Computed values

BaAg2SnSe4 in P2/c, monoclinic was studied in r2SCAN, where its theoretical density equals 5.16 g/cm^3 and its energy of cohesion equals 3.35 eV atom⁻¹. Experiment gives BaAg2SnSe4 (orthorhombic, I222) a density of 5.88 g/cm³ (calculated from X-ray cell).
Ni6CuB3 in P63mc, hexagonal was studied in PBE, where its bulk modulus equals 212 GPa.
Within r2SCAN+U, AgCoF5 in C2/m, monoclinic is found to have a magnetic moment per atom of 0.00 μ_B/atom.
HP-RbB3O5 was studied in r2SCAN+rVV10, where its bulk modulus equals 75 GPa.